Computed values

Formula; Space group; lab value; Functional; Remark; Enthalpy of formation [eV/atom]
tetragonal RuWO₄ (ruthenium tungsten oxide); I4₁md, #109; -; HSE06; -; -1.63
PbAg2S2; P-3m1; -; PET-MAD-S 1.6 (machine-learned potential); -; -0.34
trigonal W₂MoS₅Te; P3m1, #156; -; N12; doubtful: it includes the strain energy of another functional's geometry; -0.65
In2B3As2Sb3; R3m; -; r2SCAN+SOC; -; 0.23
orthorhombic La₃SnN (lanthanum tin nitride); Imm2, #44; -; LDA; doubtful: it includes the strain energy of another functional's geometry; -0.94
triclinic In₂AuAlSb₂P₂; P1, #1; -; HSE06; doubtful: it includes the strain energy of another functional's geometry; -0.18
Sr2Rh3Zn; R-3m; -; HSE06; doubtful: it includes the strain energy of another functional's geometry; -0.40
trigonal BaTaBiO₆ (barium tantalum bismuth oxide); P312, #149; -; AM05; -; -2.13
cubic intermetallic ScZrAl₄; F4̄3m, #216; -; LDA; doubtful: it includes the strain energy of another functional's geometry; -0.55
monoclinic Ba₉Te₂Se; C2/m, #12; -; HSE06; -; -0.96
hexagonal VCoSi (vanadium cobalt silicide); P6₃mc, #186; -; HSE06; -; -0.37
monoclinic Hg₃PI₃; Pm, #6; -; LAK; doubtful: it includes the strain energy of another functional's geometry; -0.22
orthorhombic intermetallic AgSn; Pmma, #51; -; vdW-DF3-opt1; -; 0.07
Ba2ScBiO6; R-3; -; optPBE-vdW; -; -2.68
tetragonal intermetallic WMo₂Ta; P4/mmm, #123; -; PBEsol; -; -0.13
rhombohedral intermetallic Hf₂Nb₃Pt; R3̄m, #166; -; HSE06; -; -0.40
hexagonal Rb₃AgTe (rubidium silver telluride); P6₃/m, #176; -; r2SCAN; -; -0.67
tetragonal KTlS₂ (potassium thallium sulfide); I4/mcm, #140; -; RPA@r2SCAN; -; -0.83
orthorhombic Cr₂InB₂ (chromium indium boride); Cmmm, #65; -; HSE06; -; 0.28
Na8SF6; R-3; -; r2SCAN; -; -2.49
CaInO2Cl; C2/m; -; LDA; -; -2.35
tetragonal BaBe₂P₂ (barium beryllium phosphide); I4/mmm, #139; -; optB88-vdW; -; -0.84
titanium nitride; -; formation enthalpy = -338 kJ/mol, or -1.752 eV/atom (fcc); TPSS; -; -1.83
hexagonal AlNiP (aluminum nickel phosphide); P6₃/mmc, #194; -; BLYP; doubtful: it includes the strain energy of another functional's geometry; -0.16